Calculated properties

r²SCAN predicts that the (001) surface of La5Sb4Te (space group Immm) has a surface formation energy of 0.73 J/m².
GGA-PBEsol gives Sr4Ir6O19 (space group I23) (species: O2, start: crystal) a decomposition energy per O$_{2}$ released of 2.13 eV per molecule and a weight fraction released as O$_{2}$ in the first step of 1.3 %.
r²SCAN gives monoclinic zinc tantalum nitride (ZnTa$_{2}$N$_{4}$) (space group Cc, no. 9) (no spin) a volume per atom of 12.0 Å³/atom.
r²SCAN predicts that tetragonal Sc-Mn-Pt compound ScMn$_{2}$Pt$_{9}$ (space group P4/mmm, no. 123) has a mass density of 17.37 g/cm^3, an energy above the convex hull of competing phases of 5 meV per atom, an energy of cohesion of 5.84 eV atom⁻¹ and a DOS at E$_{F}$ of 0.76 per eV per atom.
r²SCAN gives cubic silver titanium telluride (Ag$_{3}$TiTe$_{4}$) (space group P$\bar{4}$3m, no. 215) a ΔE$_{f}$ of -0.34 eV atom⁻¹.
HSE gives AgTaWO6 (space group Ima2) a calculated min. direct gap of 4.21 eV and a calculated band gap including spin-orbit coupling of 3.82 eV.
r2SCAN, against HSE06's band edges predicts that C on O's site in Pb5Zr3Ti2O15 (space group Cm) has a photon energy ħω_max at the maximum of the defect emission band of 1.30 eV and a classical energy barrier to non-radiative capture at the defect of 0.54 eV.
r²SCAN predicts that the (11-20) surface of Sc6FeTe2 (space group P-62m) has a surface formation energy of 0.95 J/m².
r2SCAN+rVV10 predicts that tetragonal cesium manganese bromide (Cs$_{3}$Mn$_{2}$Br$_{7}$) (space group I4/mmm, no. 139) has an elongation of the equilibrium crystal shape of 1, a flatness of the crystal's equilibrium form of 1.83, a dominant facet family's share of the equilibrium crystal shape (ECS) area of 48 %, a weighted surface energy γ̄ (Wulff shape) of 0.20 J/m², a formation energy of a 5 nm nanoparticle of -1.619 eV atom⁻¹ and a Wadell sphericity of the Wulff polyhedron of 0.838.
a learned potential gives orthorhombic lutetium cobalt silicide (Lu$_{3}$Co$_{2}$Si$_{3}$) (space group Cmcm, no. 63) (pair: Co Si) a minimum MLIP antisite pair formation energy (cells relaxed with the MLIP, not with DFT) of 1.72 eV and an energy above the parent crystal of the most favorable other chemical ordering, from a machine-learning interatomic potential in cells optimized by it and not by DFT (smallest cells, or any if clearly below the parent) of 45 meV per atom.
r²SCAN predicts that the (311) surface of cubic Laves phase Pt$_{2}$Ca has a work function φ of 3.72 eV.
r²SCAN predicts that Sr3Al2O6 (space group I4/mmm) has a CB to CB+1 separation ΔE at the CBM k-point of 1.79 eV, a minimum VB1–VB2 splitting over states near the VBM of 0.07 eV, an effective hole mass m$_{h}$* along the direction of smallest mass of 0.77 mₑ, an absolute VBM offset between spin channels of 0.00 eV and a separation ΔE between the top valence band and the next lower band at the hole band edge of 0.11 eV.
r²SCAN gives monoclinic Sr-Mg-Sn compound Sr$_{3}$MgSn$_{3}$ (space group C2/m, no. 12) a B$_{0}$ of 37 GPa.
r2SCAN+rVV10 gives hexagonal Ta$_{2}$BS (space group P6$_{3}$/mmc, no. 194) a B$_{0}$ of 207 GPa.
r2SCANh predicts that alpha′-Ga$_{2}$S$_{3}$ (space group Cc, no. 9) has a ΔE$_{f}$ of -0.84 eV atom⁻¹. In the lab, it shows a formation enthalpy of -1.07 eV/atom (298 K).
r²SCAN gives RbLiNd2Mo4O16 (space group C2/c) a mass density of 5.00 g/cm^3 and an energy above the convex hull of competing phases of -4 meV per atom.